Computed values

At the RPBE level, a (0001)-oriented ilmenite-type zinc metatitanate surface (space group R-3) (slab: large) shows a RPBE-calculated adsorption energy E_ads for H2O of -0.44 eV, a RPBE-calculated adsorption energy E_ads for NH3 of -0.74 eV and a H2O adsorption energy minus NH3 adsorption energy using the RPBE functional of 0.30 eV.
According to r2SCAN+U, ZnMo2O4 (space group Fd-3m) has a largest atom-resolved magnetic moment of 1.74 Bohr magnetons, a net magnetization of 0.00 T and a FM stabilisation energy against the most favourable competing order of -226 meV per magnetic atom.
According to PBE0, MgHfO3 (space group R3c) has a calculated bandgap energy of 7.65 eV.
At the r2SCAN+rVV10 level, Be(BH4)F (space group Cmc21) shows a formation energy per atom of -0.82 eV/atom.
At the PBEsol level, CaMg7O8 (space group Fm-3m) shows a modulus of rigidity of 113 GPa and a modulus of elasticity of 271 GPa.
According to r2SCAN, Zr9O2N4 (space group P-3c1) has a modulus of rigidity of 119 GPa and a modulus of elasticity of 297 GPa.
At the r2SCAN level, CsRb3MgF6 (space group R-3c) shows a bulk modulus of 25 GPa.
According to revTPSS, calcium nitride hydride (space group Pnma) has a formation energy per atom of -0.85 eV/atom.
At the r2SCAN level, Zr3In2N2 (space group R-3m) shows a net magnetization of 0.00 Bohr magnetons per atom.
According to RPBE, a (0001)-oriented CaY7Si8Te24 surface (space group R3) (remark: relaxed again to a c axis 14% longer than its try's) has a RPBE-calculated adsorption energy E_ads for CO of -0.01 eV, a RPBE-calculated adsorption energy E_ads for COOH of -0.17 eV and a CO adsorption energy minus COOH adsorption energy using the RPBE functional of 0.16 eV.
At the r2SCAN level, BaGe2O5 (space group C2/m) shows a cell volume per atom of 12.5 A^3/atom.
According to HSE06 with spin-orbit coupling, BaInI2F (space group P4/nmm) has a calculated bandgap energy of 2.69 eV.
According to r2SCAN, silicon (space group P-3m1) has a formation energy per atom of 0.10 eV/atom.
According to r2SCAN+rVV10, BiReO5 (space group P-1) has a calculated minimum vertical gap between the valence and conduction bands of 2.88 eV.
According to HSE06, NaCuHgHfO4 (space group P-1) has a net magnetization of 0.00 Bohr magnetons per atom.
At the r2SCAN level, a (010)-oriented orthorhombic zinc tin nitride surface (space group Pna21) shows a surface formation energy of 1.63 J m⁻².